SevenNet-0 (machine-learned potential) gives ZrTi3Co4Ni4Zn4 (space group I222) (remark: doubtful: it relaxed to a cell whose proportions differ from the given one's by over 8%) a bulk modulus K of 164 GPa. PET-OMAD-S (machine-learned potential) predicts that Cd5Hg7S10Se2 (space group Pm) has a bulk modulus K of 58 GPa. MACE-MPA-0 (machine-learned potential) predicts that KTlInTiCl6 (space group R3) has a bulk modulus K of 18 GPa. r²SCAN+rVV10 gives MoCl4 (space group C2/m) a bulk modulus K of 22 GPa. PBEsol predicts that Sc2Au4ZnGa (space group R-3m) has a bulk modulus K of 126 GPa. PBEsol predicts that Al5AsTeSe3 (space group Imm2) has a bulk modulus K of 70 GPa. MACE-MPA-0 (machine-learned potential) gives Mg3TiCoRh3 (space group I2_12_12_1) a bulk modulus K of 128 GPa. PET-OMat-S (machine-learned potential) gives Y2ScZr3N6 (space group C2/m) a bulk modulus K of 197 GPa. MEAM (force field) gives TiNiAl2 (space group Cmcm) (remark: doubtful: it relaxed to a cell whose proportions differ from the given one's by over 8%) a bulk modulus K of 148 GPa. rev-vdW-DF2 predicts that Bi4Te4SeS (space group P2/m) has a bulk modulus K of 32 GPa. PET-OMat-S (machine-learned potential) predicts that HfZrTi2N4 (space group R-3m) has a bulk modulus K of 249 GPa. PET-OMat-S (machine-learned potential) gives CdHgIn8Sb8Se2 (space group Cm) a bulk modulus K of 39 GPa.